DFT results

Formula  Space group  Method  G0W0/r2SCAN relative band narrowing at E$_F$ [%]  Occupied band width W$_{occ}$ (G0W0 starting from r²SCAN) [eV]  G0W0 quasiparticle weight at the Fermi level (r2SCAN starting point)
Rb$_2$KBi$_3$O$_9$  P4/mmm, tetragonal  G0W0 from r²SCAN  -3  12.64  0.51
KMoO3  Pm-3m  G0W0 from r²SCAN  5  1.33  0.64
BaNb3O6  P-62m  G0W0 from r²SCAN  -3  0.73  0.59
Ba$_2$BiCdO$_6$  I4/m, tetragonal  G0W0 from r²SCAN  0.00  5.12  0.52
SrCa$_3$Al$_2$Ge$_2$O$_{12}$  P$\bar{4}$m2, tetragonal  G0W0 from r²SCAN  9  7.62  0.49
RbKBi$_2$O$_6$  Fm$\bar{3}$m, cubic  G0W0 from r²SCAN  -2  12.85  0.52
KBaBiHgO6  F-43m  G0W0 from r²SCAN  -11  7.45  0.58
Ba$_2$ZnTaO$_6$  Fm$\bar{3}$m, cubic  G0W0 from r²SCAN  7  5.78  0.51